Simulation summary

Q: What does DFT-r2SCAN give for DyMoO4Br in P-1?
A: The effective electron mass at 6° to the [1−11] direction is 1.5 m_e, the effective electron mass at 16° to the [110] direction is 2.0 m_e and the effective electron mass at 18° to the [1−1−1] direction is 2.1 m_e.

Q: What does r²SCAN+rVV10 give for Sn3Se2I2 in C2/m?
A: The splitting of the top two valence bands is 0.91 eV.

Task: estimate the r²SCAN+U result for KV(SO4)2 in R-3.
Answer: 2p orbital population per O atom (occupied states) 4.9 and occupied O 2p band center relative to the valence band maximum -4.18 eV

Task: estimate the DFT-r2SCAN result for Pd2CuGa8 in C2/m.
Answer: bare Drude plasma energy 5.32 eV, minimum unscreened plasma energy over polarizations 4.13 eV, lowest plasmon energy 14.19 eV, plasmonic quality factor −ε1/ε2 at 633 nm 0.40, percentage of solar radiation absorbed by an opaque slab 29 % and luminous transmittance T_lum for a 10 nm thin film 14 %

Q: What does r²SCAN+rVV10 give for SrAg2SiTe4 in I222?
A: The formation energy from the elements is -0.55 eV atom⁻¹.

Q: What does DFT-r2SCAN give for Co3Sn2S2 in R-3m?
A: The bulk modulus B0 is 113 GPa.

Task: estimate the r²SCAN+rVV10 result for C13H13BrN2O2 in P21.
Answer: conduction-band density-of-states effective mass 8.0 m_e, CB effective density of states at 300 K 5.7e+20 per cm³, energy distance from the lowest conduction band to the next 0.00 eV, effective mass (holes) 14 m_e, effective hole mass for density of states calculations 7.3 m_e and effective DOS Nv (T = 300 K) 5e+20 per cm³

Q: What does DFT-r2SCAN give for InTaSe2 in P-6m2?
A: The bare Drude plasma energy is 3.48 eV, the minimum unscreened plasma energy over polarizations is 2.74 eV, the lowest plasmon energy is 7.10 eV, the percentage of solar radiation absorbed by an opaque slab is 57 %, the luminous transmittance T_lum for a 10 nm thin film is 39 % and the spectral width of the hyperbolic regime is 0.06 eV.

Q: What does r²SCAN+rVV10 give for BaAs2S4 in P21/c?
A: The occupied S 3p band center relative to the valence band maximum is -2.50 eV.

Task: estimate the r²SCAN+rVV10 result for ordered Sr3BiAs0.5P0.5 in P21/c.
Answer: ⟨q_Bader⟩(Sr) 1.39 e, ⟨q_Bader⟩(Bi) -2.06 e, ⟨q_Bader⟩(As) -2.10 e and ⟨q_Bader⟩(P) -2.13 e

Task: estimate the DFT-r2SCAN result for Pd15Cu4Ag in P4/mmm.
Answer: Pd 4d PDOS at EF (states/eV/Pd atom) 1.25, Cu 3d PDOS at EF (states/eV/Cu atom) 0.15 and Ag 4d PDOS at EF (states/eV/Ag atom) 0.063

Task: estimate the r²SCAN+rVV10 result for C10H17N3PbS2 in P-1.
Answer: closest N–H contact distance 1.01 Å, closest H–C contact distance 1.08 Å, distance between nearest carbon atoms 1.39 Å, closest C–S contact distance 1.76 Å and closest N–Pb contact distance 2.53 Å

Task: estimate the r²SCAN+rVV10 result for Rb2ThPuSe4 in P2/m.
Answer: volume 32.0 A^3/atom

Task: estimate the DFT-r2SCAN result for CaZrPt2 in P4/mmm.
Answer: stiffness matrix element C11 167 GPa, stiffness matrix element C12 89.4 GPa, stiffness matrix element C13 64.0 GPa, stiffness matrix element C33 151 GPa, stiffness matrix element C44 33.2 GPa and stiffness matrix element C66 49.0 GPa

Q: What does DFT-r2SCAN give for Mn3Ir in P4/mmm?
A: The local magnetic moment on Ir is 0.56 μ_B.

Task: estimate the DFT-r2SCAN result for Ba2Cu3P4 in Ibam.
Answer: real part ε1 of the complex permittivity for 633 nm light 12 and imaginary part of the dielectric function at 633 nm 9.6

Q: What does r²SCAN+rVV10 give for Au3Bi5Sb in P31m?
A: The Au 5d PDOS at EF (states/eV/Au atom) is 0.098, the Bi 6s PDOS at EF (states/eV/Bi atom) is 0.030, the Bi 6p PDOS at EF (states/eV/Bi atom) is 0.58, the Sb 5s PDOS at EF (states/eV/Sb atom) is 0.039 and the Sb 5p PDOS at EF (states/eV/Sb atom) is 0.57.

Q: What does DFT-r2SCAN give for Cr2MnC2 in Cmcm?
A: The shear modulus is 134 GPa, the modulus of elasticity is 335 GPa, the Poisson ratio (ν) is 0.25, the mass per unit volume is 6.69 g/cm^3, the bulk modulus is 219 GPa and the universal elastic anisotropy (AU) is 0.26.

Q: What does DFT-r2SCAN give for iron in Cmcm?
A: The (ρλ)_max (worst transport axis) is 6.91 ×10⁻¹⁶ Ω m² and the degree of spin polarization of the current is 45 %.

Task: estimate the DFT-r2SCAN result for ZrTi2InB in P4/mmm.
Answer: percentage of solar radiation absorbed by an opaque slab 50 %, luminous transmittance T_lum for a 10 nm thin film 15 % and mean interband ε″ (800–2500 nm) 17

Q: What does r²SCAN+U+rVV10 give for CsMnICl2 in R-3m?
A: The hole effective mass mh* in the (001) plane is 1.1 m_e.

Task: estimate the DFT-r2SCAN result for ScTi2Ni2 in P4/mbm.
Answer: local magnetic moment on Sc 0.16 μ_B, local magnetic moment on Ti 0.06 μ_B and local magnetic moment on Ni 0.06 μ_B

Task: estimate the DFT-HSE06 result for CuNi5Se8 in F-43m.
Answer: theoretical band gap Eg 0.00 eV

Q: What does DFT-r2SCAN give for AuRh2S4 in Fd-3m (remark: metallic, and in good metals electrons carry most of the heat)?
A: The B/G ratio is 5.65, the longitudinal wave speed cL is 4.63 km s⁻¹, the transverse wave speed cT is 1.75 km s⁻¹, the average speed of sound is 1.99 km s⁻¹, the Debye temp. is 226 K and the minimum lattice contribution to the thermal conductivity is 0.66 W/m-K.